DFT results

r²SCAN run on Ga4ZnLa (space group No. 63) finished: field gradient Vzz (La) = -2.96 ×10²¹ V/m², field gradient's asymmetry (La) = 0.61, quadrupole coupling size (La) = 14.7 MHz, highest NQR line (La) = 3.03 MHz, field gradient Vzz (Zn) = -0.84 ×10²¹ V/m², field gradient's asymmetry (Zn) = 0.90
r2SCAN+U run on CaFeTi2O6 (space group P42/nmc) finished: field gradient Vzz (Ca) = 3.93 ×10²¹ V/m², field gradient's asymmetry (Ca) = 0.42, quadrupole coupling size (Ca) = 3.88 MHz, highest NQR line (Ca) = 0.816 MHz, field gradient Vzz (Ti) = -2.47 ×10²¹ V/m², field gradient's asymmetry (Ti) = 0.58
r²SCAN run on CrWTi (space group No. 107) finished: field gradient Vzz (Cr) = 0.74 ×10²¹ V/m², field gradient's asymmetry (Cr) = 0.00, quadrupole coupling size (Cr) = 2.70 MHz, highest NQR line (Cr) = 1.35 MHz
r²SCAN run on AlAg2NaF6 (space group No. 148) finished: field gradient Vzz (Na) = 0.30 ×10²¹ V/m², field gradient's asymmetry (Na) = 0.00, quadrupole coupling size (Na) = 0.746 MHz, highest NQR line (Na) = 0.373 MHz, field gradient Vzz (Ag) = 4.61 ×10²¹ V/m², field gradient's asymmetry (Ag) = 0.00
r2SCAN+rVV10 run on MgFrSbTe3 (space group No. 11) finished: field gradient Vzz (Sb) = -7.22 ×10²¹ V/m², field gradient's asymmetry (Sb) = 0.12, quadrupole coupling size (Sb) = 94.8 MHz, highest NQR line (Sb) = 28.4 MHz
r²SCAN run on RhCdSr2O6 (space group No. 14) finished: field gradient Vzz (Sr) = -4.13 ×10²¹ V/m², field gradient's asymmetry (Sr) = 0.37, quadrupole coupling size (Sr) = 30.4 MHz, highest NQR line (Sr) = 5.02 MHz, field gradient Vzz (Cd) = -1.65 ×10²¹ V/m², field gradient's asymmetry (Cd) = 0.39
r²SCAN run on Pt15ZnSn4 (space group P4/mmm) finished: field gradient Vzz (Zn) = -0.06 ×10²¹ V/m², field gradient's asymmetry (Zn) = 0.00, quadrupole coupling size (Zn) = 0.184 MHz, highest NQR line (Zn) = 0.055 MHz
r²SCAN run on Ga3Cu4NiY2 (space group No. 115) finished: field gradient Vzz (Y) = 1.88 ×10²¹ V/m², field gradient's asymmetry (Y) = 0.10, field gradient Vzz (Ni) = -0.42 ×10²¹ V/m², field gradient's asymmetry (Ni) = 0.00, quadrupole coupling size (Ni) = 1.63 MHz, highest NQR line (Ni) = 0.814 MHz